First-principles data

formula; symmetry; case; functional; remark; result
tin(II) selenide(110) surface; I4/mmm; 12.1-Å-thick slab; HSE06; doubtful: it includes the strain energy of another functional's geometry; surface energy 0.12 J/m²
LaHf2Pd9; P4/mmm; Ti substituting for Hf, 1 in 4; HSEsol; -; density of states within about 0.4 eV of the Fermi level 0.114 states/eV per atom